When the gas-phase dissociative electron attachment e⁻ + CO2 → CO + O⁻ is calculated with PBE0-D3(BJ)//ωB97X-D3(BJ) (remark: not checked against measurements), the thermodynamic threshold (T = 0 K) is 4.35 eV.
We ran LAK on r2SCAN geometries on an O atom (bonded to 1 Ga and 3 Zn at 1.90 to 2.08 Å) in amorphous InGaZnO4 of low density (5.53 g/cm³) (defect-free, quenched sample 3) (remark: such values missed their lab check; a learned potential made the glass) and found that its ¹⁷O C_Q is 1.60 MHz.
When a surface Mo atom (bonded to H, 2 O and 10 Mo, and to As of the adsorbate; 1.0 Å below the adsorbate-free surface's top heavy atom) beside reacted AsH3 (split into AsH (on Mo) and 2 × H (on Mo)) on half-monolayer (2×1) phase of O in triply coordinated sites on Mo(110) (surface coverage 0.89 nm⁻²) is calculated with r2SCAN ΔSCF on r2SCAN+rVV10 geometries (remark: its lab check passed, but had no case like this; other products may be lower), the Mo 3d5/2 XPS peak position on a Fermi-referenced binding-energy scale calibrated with one measured line is 228.35 eV, the XPS chemical shift of Mo 3d5/2 from the substrate component is 0.46 eV, the initial-state part of BE(Mo 3d5/2) − BE(substrate Mo 3d5/2) is 0.56 eV and the final-state contribution to the Mo 3d5/2 core-level shift relative to the substrate peak is -0.10 eV.
When SiHCl3 adsorbed on methylated amorphous SiO₂ with 2.8 × 10¹⁴ Si-CH₃/cm² and 1.4 × 10¹⁴ OH/cm² (SiOCH model) (slab cell with a surface area of 1.45 nm²) is calculated with transition-state theory on r2SCAN+rVV10 (remark: not checked against measurements; one patch of a glass that a learned potential made; the slab may have a lower form), the Arrhenius activation energy for molecular desorption (250 °C) is 0.38 eV, the log10 of the pre-exponential factor for molecular desorption in s⁻¹ at 250 °C is 15.9, the log10 of the molecular desorption rate constant in s⁻¹ at 150 °C is 11.3, the log10 of the molecular desorption rate constant in s⁻¹ at 250 °C is 12.2 and the log10 of the molecular desorption rate constant in s⁻¹ at 350 °C is 12.8.
We ran r2SCAN+rVV10 on polar orthorhombic ZrO₂ (space group 29) with a cation-site Ti fraction of 6.25% (uniform switching through the tetragonal structure, (001) film, ε_biax = -3%, one quasirandom Zr₃₀Ti₂O₆₄ cell) (remark: this method missed its lab check; real films switch at far lower fields) and found that its theoretical intrinsic coercivity from the steepest slope of the polarization-reversal path, forward is 12.7 MV/cm and its ideal coercive field from the steepest point of the switching energy profile, backward is 12.9 MV/cm.
We ran r2SCAN+rVV10 on zinc blende AlN with Y on 50% of the cation sites (stress-free, one quasi-random Al24Y24N48 cell) and found that its effective CN of Al is 4.0, its mean Al bond length is 1.936 angstrom, its effective CN of Y is 4.0, its mean Y bond length is 2.240 angstrom, its effective CN of N is 3.3 and its mean N bond length is 2.023 angstrom.
We ran HSE06 ΔSCF on an O atom (bonded to 2 Si at 1.63 to 1.67 Å with an angle of 135°; 2.4 Å from the defect's centre; 0.4 Å into the Si from the interface) at an O vacancy (charge 0; 1.4 Å into the amorphous SiO2 from the interface) in a stack of SiO₂-covered Si(001) (remark: atoms' shifts narrowly missed their lab check; one small model of the interface) and found that its O 1s chemical shift relative to the same atom in the absence of the defect is 0.09 eV.
When the first intermediate in the aqueous cleavage of the Ge-H bond of GeH(SiH3)F-H (a cluster model of SiGe) by OH⁻ (3 further explicit waters, etchant at 1 mol/L, associative path; at this point: adduct) is calculated with B3LYP-D4/C-PCM, the Ge–H distance to the leaving group is 1.538 angstrom, the Ge–O bond distance (new bond) is 1.949 angstrom and the angle between the newly bound group and the leaving group at the reaction center is 96 °.
When a C dangling bond (backed by three C, a C on a Si site of the top layer) with P in place of the C near the interface of SiO2 on the polar faces of 4H-SiC (model 4) (1.1 Å into the 4H-SiC from interface 1, the Si face, (0001), of 4H-SiC against SiO2) is calculated with r2SCAN (remark: one site in one model; not checked against measurements), the passivation reaction energy (negative if exothermic) exchanging atoms with black P and graphite (Fermi level at mid-gap of 4H-SiC) is -2.75 eV.
We ran RPBE//rev-vdW-DF2 on the reaction OSiO* → SiO* + O* on Al-terminated Al3Ta(110) (remark: not checked against measurements) and found that its surface reaction energy ΔE, each adsorbate in its own cell is 0.84 eV.
We ran scalar-relativistic Hartree-Fock on a pair of neutral F and Xe atoms in vacuum (lowest electronic state found, relative to the separated-atom limit) (remark: not checked against measurements) and found that its interatomic potential energy U(r) at r = 0.5 Å is 957.3 eV, its interatomic potential energy U(r) at r = 0.6 Å is 551.6 eV, its interatomic potential energy U(r) at r = 0.7 Å is 340.5 eV, its interatomic potential energy U(r) at r = 0.8 Å is 216.3 eV, its interatomic potential energy U(r) at r = 0.9 Å is 134.7 eV and its interatomic potential energy U(r) at r = 1 Å is 82.52 eV.
When the reaction CH3CCHC* → CH2CCHC* + H* on Ru(10-11) is calculated with r2SCAN+rVV10//rev-vdW-DF2 (remark: the same calculation in rev-vdW-DF2 missed its lab check), the ETS − EIS, with the adsorbed reactant as initial state is 0.44 eV.